Computed values

According to PBEsol, LuY₂Co in Pnma has a formation energy of -0.15 eV per atom.
At the HSE06 with spin-orbit coupling level, RbAuCl2 in C2/m shows a computed band gap of 4.18 eV.
At the PBEsol, harmonic level, Hg₃Te₂Br₂ in I2₁3 shows a lowest Γ-point optical phonon frequency (PBEsol, negative if imaginary) of 9 1/cm, an ω_max(Γ) (PBEsol, no NAC) of 179 1/cm, a lowest cell-doubling zone-boundary phonon frequency from PBEsol (imaginary frequencies given as negative) of 4 1/cm, a PBEsol minimum phonon frequency ω_min (negative if imaginary, otherwise set to 0) of 0 1/cm, a PBEsol highest phonon frequency ω_max of 180 1/cm and an average phonon frequency (PBEsol) of 77 1/cm.
According to PBE, Rb₂HgO₂ in I4/mmm has a formation energy of -1.04 eV per atom.